Calculated properties

gaseous Cu(C2H4), name: (ethylene)copper by ωB97M-V//ωB97X-D3(BJ) => Cu 4s AO contribution to the ionized MO (vertical ionization) 87 %, C 2p AO contribution to the ionized MO (vertical ionization) 5 %, vacated-MO fraction outside the free atoms' occupied AO shells (vertical ionization) 6 %, RMS radius of the vertically ionized orbital 1.9 Å